Mg2CdSnS4 [No. 160] / HSE06 hybrid DFT / calculated smallest direct gap: 2.204 eV / hole mass (harmonic mean over directions): 0.703 m_e
Li3LaBi2 [No. 164] / DFT-LDA (remark: without LO-TO splitting) / highest zone-center phonon frequency: 366 cm⁻¹